Crystal & Space group & Theory & Result \\
\hline
La2AuAs2O & C2/m, monoclinic & HSE06 & calculated Eg 0.25 eV \\
BaNi2N4 & Cmmm, orthorhombic & r²SCAN & interband ε2 at 3 eV 8.8; interband ε2 at 5 eV 3.0 \\
RbIn2NpI6 & R3 & r2SCAN+U & magnetic polarization J 0.094 T \\
In5Se & C2/m, monoclinic & r²SCAN & G 13.2 GPa; E-modulus 35.0 GPa; Poisson's ratio (μ) 0.32; mass per unit volume 6.54 g/cm^3; B 32.5 GPa; elastic anisotropy index Aᵁ 5.2 \\
Sc5Ni4Cu & P4/mmm, tetragonal & r²SCAN & σ_abs/V for a small spherical nanoparticle in water at λ = 400–700 nm 22 μm²/μm³; σ_abs/V for a small spherical nanoparticle in water at λ = 700–1350 nm 9.0 μm²/μm³ \\
RbDy2Ag3Te5 & Cmcm, orthorhombic & r2SCAN+rVV10 & main component Vzz of the EFG tensor at Rb 1.10 ×10²¹ V/m²; (Vxx − Vyy)/Vzz at the Rb site 0.55; unsigned quadrupole coupling constant (QCC) of Rb 3.56 MHz; highest Rb NQR frequency 1.87 MHz \\
α-PbNi(SeO3)2 & - & r2SCAN+U & electron effective mass mn* (density of states) 2.4 mₑ; conduction band effective density of states Nc at room temperature 9.2e+19 cm⁻³; E(next same-spin CB) − E(lowest CB) 0.14 eV; effective hole mass 7.4 mₑ; effective hole mass for density of states calculations 11 mₑ; valence-band effective DOS at room temperature 8.8e+20 cm⁻³ \\
Zr2Pt2Ge & P4/mbm & r²SCAN & partial DOS of Zr 4d states at EF per eV and Zr atom 0.53; partial DOS of Pt 5d states at EF per eV and Pt atom 0.14; partial DOS of Ge 4s states at EF per eV and Ge atom 0.046; partial DOS of Ge 4p states at EF per eV and Ge atom 0.25 \\